With r2SCAN on HSE06 geometries, we obtain for a Pt atom occupying an Al lattice site in AlN (aluminum nitride) (charge -2, spin 1/2, about C1 symmetry, nucleus: Al with 4 N at 1.80 to 1.91 Å, 3.0 Å from the atom with the most spin) (remark: the isotropic part lacks core polarization) an isotropic hyperfine parameter a for ²⁷Al of 19.7 MHz and a ²⁷Al anisotropic hyperfine constant b (A∥ = a + 2b) of 1.71 MHz. Calculations on the reaction O-HfCl3* + AcOH → O-HfCl2(OAc)* + HCl (co-reactant's ligand exchange; following O-H* + HfCl4 → O-HfCl3* + HCl; the grafted Hf is bonded to one O and one OH of the surface) on α-cristobalite SiO2(101) with 4.9 single silanols per nm² (1.63 nm² cell) with ωB97M-V//r2SCAN+rVV10 (remark: not checked against measurements) yield an adsorption energy of the reactant before it reacts (negative values mean binding) of -1.31 eV and a reaction energy ΔE, separated reactants → separated products of -0.40 eV.